Calculated properties

Crystal & System & Method & Remark & Mean bond distance around Hf [Å] & Shortest Hf–ligand distance [Å] & Effective coordination number (ECoN) of Hf & max. Hf displacement from ideal site [Å] & max. O displacement from ideal site [Å] \\
\hline
perovskite SrHfO$_3$ with 1 Zn and 2 Nb both substituting for Hf per 8 formula units & lowest arrangement found, stress-free, space group P-1 & r2SCAN+rVV10 & not checked against measurements & 2.074 & 2.045 & 6 & 0.00 & 0.47 \\